DFT results

Si2CN4 [Aea2], Ni on Si's site, with the pure elements as reservoirs by r2SCAN with HSE06 band edges (remark: not checked against measurements) -> formation energy with the Fermi level at midgap 4.96 eV, thermodynamically stable charge state at E_F = E_VBM + E_g/2 -1 e
non-crystalline Ga-Zn oxide of metal composition Ga:Zn = 1:2, O atom (neighbours Zn at 1.89 Å (which has 2 O), Zn at 1.92 Å (4 O), Zn at 1.95 Å (4 O); 2.8 Å from the defect) at an O vacancy (charge 0; the missing O was bonded to 4 Zn; nearest metals Zn at 1.4 Å, Zn at 1.4 Å, Zn at 1.7 Å, Zn at 3.1 Å and Zn at 3.4 Å), spectral broadening 1 eV, measured ZnO peak used as the energy calibration standard by r2SCAN with half a core hole (remark: not checked against measurements; a learned potential made the glass) -> O K-edge XANES peak height (absolute cross section, peak 1 of 3) 0.84 Mb, σ_abs at O K-edge peak 2 of 3 1.18 Mb, O K-edge absorption cross section at the 3rd of 3 peaks 0.65 Mb
InP, Si_In–O_P, charge 0, Cs symmetry, local vibrational mode: the 3rd highest of 8 by r²SCAN -> harmonic ¹⁶O → ¹⁸O isotope shift for the defect O atom -1.5 1/cm, isotopic shift Δν in the harmonic approximation (³⁰Si relative to ²⁸Si at the Si atom of the defect) -5.8 1/cm
polar orthorhombic (Pca21) Hf0.5Zr0.5O2 with Se on 3.12% of the anion sites, stress-free, one quasi-random Hf16Zr16O62Se2 cell, uniform polarization reversal with oxygen crossing the cation planes, through Pbcm by r2SCAN+rVV10 -> anion switching displacement relative to the cations (mean) 0.585 Å, effective charge of an anion over its travel -2.06 e
amorphous mixed oxide of indium, gallium and zinc in the atomic proportions 5:1:6, In atom (with a share of the trapped electrons; neighbours O at 2.15, 2.17, 2.18, 2.22 and 2.29 Å; nearest metal In at 2.94 Å; 1.89 Å from the defect) at an O vacancy with one H 2.5 Å away (charge -1; as H on metal; the missing O was bonded to 2 In and 2 Zn; the metals nearest to the vacant site are In at 1.6 Å, In at 1.9 Å, In at 2.5 Å, Zn at 2.5 Å and Zn at 2.8 Å) by r²SCAN (remark: not checked against measurements; a learned potential made the glass; it may ionize in a larger cell; metals trap two of the electrons, and in HSE06 such forms are almost never as stable as charge +1; includes a lasting rearrangement of the glass; without the cell's charged background, about 0.2 eV higher per unit of positive charge; with the core hole its sign may differ) -> initial-state In 1s binding energy relative to the average for indium in the defect-free film -0.04 eV, initial-state contribution to the In 1s binding energy shift, referenced to the same atom with no defect present 0.45 eV
a layer of atomic N on the stepped Ir(211) surface, 9.6 N atoms/nm² by BEEF-vdW on rescaled rev-vdW-DF2 geometries (remark: the same calculation in rev-vdW-DF2 missed its lab check on pure metals; metastable, as a structure with two adatoms bonded lies lower) -> average N adsorption energy referenced to gaseous NH3 less 3/2 H2, negative if exothermic 1.17 eV
amorphous mixed oxide of indium, gallium and zinc in the atomic proportions 5:1:3, O atom (neighbours Zn at 1.97 Å (which has 4 O), Zn at 2.10 Å (5 O), In at 2.10 Å (6 O), In at 2.15 Å (5 O)), defect-free, melt-quenched sample 6 by HSE06 ΔSCF on r2SCAN geometries (remark: not checked against measurements; a learned potential made the glass) -> O 1s core-level binding energy shift relative to the O average in the defect-free film -0.06 eV
first transition state in the aqueous cleavage of the Ge-Ge bond of Ge(GeH3)(OH)2-GeH3 (a cluster model of germanium) by F⁻, 1 further explicit water, etchant at 1 mol/L, associative path; at this point: Ge-F forms by ωB97M-V/SMD//B3LYP-D4 -> Wiberg index of the scissile Ge–Ge bond to the leaving group 0.94, IAO charge on the central Ge atom 0.93 e, charge of the departing Ge atom in the intrinsic atomic orbital basis 0.27 e, Wiberg bond order of the Ge–F bond being formed 0.14
clean GaN(000-1)-2×2 with Ga adatoms, neutral Ca atom on Ga's site, 1.05 nm² cell by r2SCAN+rVV10 (remark: the polar slab has an unscreened field) -> Bader charge of the Ca atom (in an adatom's place) 1.51 e, QTAIM charge of the Ca atom in the second atomic layer 1.53 e, net Bader charge on the Ca atom, fourth atomic layer 1.44 e, net Bader charge on the Ca atom in the sixth atomic layer 1.45 e
the reaction Al(acac)(CH3)2* → Al(acac)(CH3)* + CH3* on Ni(111), acac: acetylacetonate by optB88-vdW//rev-vdW-DF2 (remark: the same calculation in rev-vdW-DF2 missed its lab check; a pose with a barely broken bond is lower; DFT didn't follow the whole path) -> activation energy (E_a) relative to the adsorbed reactant state 0.21 eV
cubic diamond (C), Va_C–Al_C, net spin moment: 2 μB for charge -1, 1 μB for charge -2 by HISS (remark: such values missed their lab check) -> E_em^vert (e⁻ capture, initial q = -1) 2.62 eV, vertical defect-to-conduction-band transition energy, initial charge -2 3.03 eV, photon energy of vertical emission on hole capture at charge -2, if radiative 2.99 eV, vertical optical ionization energy, hole to the valence band, initial charge state -1 3.40 eV
HfO4Zr [#7], H_i–C_O, at an O site coordinated by 1 Hf and 2 Zr (mean distance 2.11 Å), magnetic moment 0 μB in charge state +1 and 1 μB in charge state 0 by HSE (remark: a lower electronic state was found; one charge is never the lowest (negative U); such energies were too low in their lab check) -> vertical defect-to-conduction-band transition energy, initial charge 0 4.90 eV
the gas-phase dissociative ionization e⁻ + Sb(tBu)Cl2 → Sb(tBu)Cl⁺ + Cl + 2 e⁻ by ωB97M-V//ωB97X-D3(BJ) (remark: not checked against measurements) -> thermochemical threshold at 0 K 11.11 eV
an intermediate of the gas-phase ligand exchange HfF4 + Ga(CH3)3 → Hf(CH3)F3 + Ga(CH3)2F, singlet, with both the old and the new bonds by r2SCAN-D4//ωB97X-D3(BJ) (remark: not checked against measurements) -> enthalpy minus the summed enthalpies of the isolated reactants, all at 298 K -50.0 kJ/mol
cation-codoped polar orthorhombic Hf0.5Zr0.5O2 containing Al (6.25% of cation sites) and P (6.25% of cation sites), cell and ions relaxed to zero stress, single Hf14Zr14Al2P2O64 SQS cell, single-domain state, 1 along the long axis, 3 along P measured from the fluorite phase by DFT-LDA (remark: not checked against measurements; functionals disagree widely) -> stress-form piezoelectric constant (e33) -0.79 C/m2
c-In2O3, Mg_In–Hf_In, charge +1, spin 1/2, on the In site with 6 O at a mean 2.18 Å and the In site with 6 O at a mean 2.19 Å, about C1 symmetry, nucleus: In with 6 O at 2.13 to 2.19 Å, 2.19 Å from the atom with the most spin by PBEsol on HSE06 geometries -> indium-115 quadrupole coupling constant eQV_zz/h -83.8 MHz, ∫(ρ↑ − ρ↓) dV over the atom's Voronoi cell -0.006 electrons
O2Ru [#136], mode I cleavage on (101), rutile-type, interlayer spacing 0.99 Å at the cleavage plane, O as the top layer of each surface by r²SCAN -> number of broken bonds per unit area 16.4 per nm², elastic stiffness C′_33 (x′_3 along the plane normal) 499 GPa
amorphous mixed oxide of indium, gallium and zinc in the atomic proportions 1:4:1, O atom (bonded to 2 Ga and 2 Zn; 2.69 Å from the defect) at an O vacancy holding one H (charge -1; as H on metal; the missing O was bonded to 1 In, 1 Ga and 2 Zn; nearest metals Zn at 1.9 Å, Zn at 2.0 Å, Ga at 2.2 Å, In at 2.2 Å and Ga at 3.4 Å) by LAK on r2SCAN geometries (remark: such values missed their lab check; a learned potential made the glass; metals trap two of the electrons, and in HSE06 such forms are almost never as stable as charge +1; includes a lasting rearrangement of the glass; the sign means little, as η is near 1) -> ¹⁷O quadrupolar coupling constant C_Q 3.37 MHz
non-crystalline In-Ga oxide of metal composition In:Ga = 1:2, O atom (bonded to 3 Ga; 2.69 Å from the defect) at an O vacancy holding one H (charge -1; as H on metal; the missing O was bonded to 3 Ga; nearest metals Ga at 1.6 Å, In at 2.2 Å, Ga at 2.3 Å, Ga at 2.9 Å and Ga at 3.4 Å) by r²SCAN (remark: such values missed their lab check; a learned potential made the glass; metals trap two of the electrons, and in HSE06 such forms are almost never as stable as charge +1) -> ¹⁷O quadrupolar coupling constant C_Q 5.22 MHz, EFG asymmetry parameter η 0.55
F on O's site in amorphous In-Ga oxide (In:Ga = 3:1), at an O site originally bonded to In at 2.15 Å, In at 2.16 Å, In at 2.17 Å, In at 2.21 Å by HSE (remark: a learned potential made the glass; not checked against measurements; one site in one model) -> Fermi level, counted upwards from the conduction band minimum, at which the ion takes two electrons and parts into a neutral O vacancy and a distant ion (charge +1) 0.95 eV
N grain-boundary diffusion in fcc Cu along the Σ5 (210)[001] symmetric tilt boundary by r²SCAN (remark: this method missed its lab check) -> nitrogen interstitial migration energy in the [001] direction 0.46 eV, nitrogen interstitial migration energy in the [1-20] direction 0.70 eV
SnSSe (Se-Sn-S upward) stacked on GaSe in the AbbA BcA configuration, stacking sequence read from the bottom up, capital letters denote anions, lattice-matched by strain by optB86b-vdW (remark: not checked against measurements) -> potential step (top vacuum minus bottom vacuum) -421.2 mV, interlayer shear phonon frequency with the layers treated as rigid 14.5 1/cm, LB mode frequency (rigid-layer approximation) 27.5 1/cm
Al2Cu [#140], vanadium substitutional on Al, rich limits from the elemental reference phases or the onset of spontaneous vacancy formation, neglecting secondary compound phases by RPBE on r2SCAN geometries (remark: not checked against measurements) -> heat of solution of bulk vanadium at the Cu-rich limit 0.39 eV, heat of solution of bulk vanadium at the Al-rich limit 0.62 eV
AlH(CH3)2* dissociation to Al(CH3)2* + H* on the (110) face of Al-terminated Al3Ti carrying 3.6 N(CH3)2 per nm², A = 1.4 nm² by r2SCAN+rVV10//rev-vdW-DF2 (remark: this method puts whole depositions too far uphill; the layer rearranges into a higher form than its reference, and a lower one may exist; an adsorbed state may be short-lived; it may split as it lands) -> energy of reaction with all species adsorbed separately -0.19 eV